Simulation summary

Within r²SCAN + Landauer transport, interstitial O solute atom at the Σ27 asymmetric grain boundary of bcc Mo, (1 -4 1)/(-11 -4 5), 35.4° (site ranked 46 of 87 by stability with a machine-learned interatomic potential (1 = most stable), 0.79 solute atoms/nm²) (remark: this method missed its lab check on pure metals' clean boundaries; the solute changed the boundary's structure) is found to have a ΔRA relative to the clean boundary of 0.053 fΩ m², an AR of 0.997 fΩ m², a R̄ (incident from (1 -4 1) grain) of 55.2 %, a R̄ (incident from (-11 -4 5) grain) of 54.5 % and a specific Landauer conductance (per unit area) of 0.5503 ×10¹⁵ S/m².